DFT results

AlRuFe2Sc2 (Cmcm), temperature: 1600 by PET-OMat, by classical dynamics -> mean linear thermal expansion from 300 K to 1600 K in dynamics under a universal potential 13.2 10⁻⁶/K
InZrPt2 (P63/mmc), temperature: 1600 by PET-MAD, by classical dynamics -> mean linear thermal expansion from 300 K to 1600 K in dynamics under a universal potential 14.3 10⁻⁶/K
NdB6 (Pm-3m), temperature: 1600 by PET-OMat, by classical dynamics -> mean linear thermal expansion from 300 K to 1600 K in dynamics under a universal potential 10.4 10⁻⁶/K
RuOsSi2 (Fm-3m), temperature: 1600 by PET-MAD, by classical dynamics -> mean linear thermal expansion from 300 K to 1600 K in dynamics under a universal potential 11.8 10⁻⁶/K
KSr15Ir8Ta8O48 (P1), temperature: 1600 by PET-MAD, by classical dynamics -> mean linear thermal expansion from 300 K to 1600 K in dynamics under a universal potential 8.5 10⁻⁶/K
Fe2Mg7O9 (Fm-3m), temperature: 1600 by PET-OMat, by classical dynamics -> mean linear thermal expansion from 300 K to 1600 K in dynamics under a universal potential 18.4 10⁻⁶/K
Al2NbTi (I4/mmm), temperature: 1600 by PET-MAD, by classical dynamics -> mean linear thermal expansion from 300 K to 1600 K in dynamics under a universal potential 10.6 10⁻⁶/K
Rh3ScGe2 (Imma), temperature: 1600 by PET-MAD, by classical dynamics -> mean linear thermal expansion from 300 K to 1600 K in dynamics under a universal potential 13.1 10⁻⁶/K